First-principles data

Cd2BiAg3O6 (C2/m), holes; r²SCAN+SOC (remark: The undoped crystal's own electrons and holes change the coefficient by 10 μV/K or more up to 10²¹ per cm³ at 300 K, up to 10²¹ at 600 K and up to 10²¹ at 900 K, and the second set's often at heavier doping and lower temperature too. Those values, of which some even have their sign reversed, hang on the overlap, and on giving electrons and holes the same relaxation time. r2SCAN can close a real gap. HSE06 gives these bands a gap of 0.76 eV); S at carrier concentration 1e+18 cm⁻³ and T = 900 K: -12 μV K⁻¹; S at carrier concentration 1e+19 cm⁻³ and T = 900 K: -9 μV K⁻¹; S at carrier concentration 1e+20 cm⁻³ and T = 900 K: 19 μV K⁻¹; S at carrier concentration 1e+21 cm⁻³ and T = 900 K: 142 μV K⁻¹
Sc2CaTe4 (P2/m), holes; HSE06+SOC; S at carrier concentration 1e+18 cm⁻³ and T = 900 K: 146 μV K⁻¹; S at carrier concentration 1e+19 cm⁻³ and T = 900 K: 303 μV K⁻¹; S at carrier concentration 1e+20 cm⁻³ and T = 900 K: 163 μV K⁻¹
Pr2O2Se (P-3m1), holes; r²SCAN+SOC; S at carrier concentration 1e+18 cm⁻³ and T = 900 K: 658 μV K⁻¹; S at carrier concentration 1e+19 cm⁻³ and T = 900 K: 460 μV K⁻¹; S at carrier concentration 1e+20 cm⁻³ and T = 900 K: 268 μV K⁻¹; S at carrier concentration 1e+21 cm⁻³ and T = 900 K: 114 μV K⁻¹
ZnNdSbO (P4/nmm), holes; hybrid DFT (HSE06); S at carrier concentration 1e+18 cm⁻³ and T = 900 K: 412 μV K⁻¹; S at carrier concentration 1e+19 cm⁻³ and T = 900 K: 501 μV K⁻¹; S at carrier concentration 1e+20 cm⁻³ and T = 900 K: 309 μV K⁻¹; S at carrier concentration 1e+21 cm⁻³ and T = 900 K: 115 μV K⁻¹
WC-type NbN, electrons as charge carriers; HSE06+SOC; S at carrier concentration 1e+18 cm⁻³ and T = 900 K: 47 μV K⁻¹; S at carrier concentration 1e+19 cm⁻³ and T = 900 K: 45 μV K⁻¹; S at carrier concentration 1e+20 cm⁻³ and T = 900 K: 25 μV K⁻¹; S at carrier concentration 1e+21 cm⁻³ and T = 900 K: -59 μV K⁻¹
In2Ag2GeSe6 (Cc), electrons as charge carriers; r²SCAN+SOC (remark: The undoped crystal's own electrons and holes change the coefficient by 10 μV/K or more up to 10¹⁸ per cm³ at 900 K, and the second set's often at heavier doping and lower temperature too. Those values hang on the gap, and on giving electrons and holes the same relaxation time. r2SCAN usually makes a gap too narrow. HSE06 gives these bands a gap of 1.34 eV); S at carrier concentration 1e+18 cm⁻³ and T = 900 K: -409 μV K⁻¹; S at carrier concentration 1e+19 cm⁻³ and T = 900 K: -247 μV K⁻¹; S at carrier concentration 1e+20 cm⁻³ and T = 900 K: -104 μV K⁻¹
AgAsTeO6 (P-31c), electrons; r²SCAN+SOC (remark: The undoped crystal's own electrons and holes change the coefficient by 10 μV/K or more up to 10¹⁸ per cm³ at 900 K, and the second set's often at heavier doping and lower temperature too. Those values hang on the gap, and on giving electrons and holes the same relaxation time. r2SCAN usually makes a gap too narrow. HSE06 gives these bands a gap of 2.06 eV); S at carrier concentration 1e+18 cm⁻³ and T = 900 K: -358 μV K⁻¹; S at carrier concentration 1e+19 cm⁻³ and T = 900 K: -307 μV K⁻¹; S at carrier concentration 1e+20 cm⁻³ and T = 900 K: -136 μV K⁻¹
HgAg4Ge2S7 (Cc), electrons as charge carriers; r²SCAN+SOC; S at carrier concentration 1e+18 cm⁻³ and T = 900 K: -412 μV K⁻¹; S at carrier concentration 1e+19 cm⁻³ and T = 900 K: -231 μV K⁻¹; S at carrier concentration 1e+20 cm⁻³ and T = 900 K: -86 μV K⁻¹
Ga2SeS2 (Imm2), holes; r²SCAN+SOC (remark: The undoped crystal's own electrons and holes change the coefficient by 10 μV/K or more up to 10¹⁸ per cm³ at 900 K, and the second set's often at heavier doping and lower temperature too. Those values hang on the gap, and on giving electrons and holes the same relaxation time. r2SCAN usually makes a gap too narrow. HSE06 gives these bands a gap of 1.66 eV); S at carrier concentration 1e+18 cm⁻³ and T = 900 K: 686 μV K⁻¹; S at carrier concentration 1e+19 cm⁻³ and T = 900 K: 504 μV K⁻¹; S at carrier concentration 1e+20 cm⁻³ and T = 900 K: 308 μV K⁻¹; S at carrier concentration 1e+21 cm⁻³ and T = 900 K: 125 μV K⁻¹
CaBaSi (Pnma), holes; HSE06+SOC; S at carrier concentration 1e+18 cm⁻³ and T = 900 K: -160 μV K⁻¹; S at carrier concentration 1e+19 cm⁻³ and T = 900 K: 388 μV K⁻¹; S at carrier concentration 1e+20 cm⁻³ and T = 900 K: 347 μV K⁻¹; S at carrier concentration 1e+21 cm⁻³ and T = 900 K: 167 μV K⁻¹
V2CaSr2O8 (R-3m), holes; r²SCAN+SOC; S at carrier concentration 1e+18 cm⁻³ and T = 900 K: 855 μV K⁻¹; S at carrier concentration 1e+19 cm⁻³ and T = 900 K: 657 μV K⁻¹; S at carrier concentration 1e+20 cm⁻³ and T = 900 K: 458 μV K⁻¹; S at carrier concentration 1e+21 cm⁻³ and T = 900 K: 260 μV K⁻¹
Y2GeTaN5 (Cmc21), electrons; HSE06+SOC; S at carrier concentration 1e+18 cm⁻³ and T = 900 K: -552 μV K⁻¹; S at carrier concentration 1e+19 cm⁻³ and T = 900 K: -358 μV K⁻¹; S at carrier concentration 1e+20 cm⁻³ and T = 900 K: -175 μV K⁻¹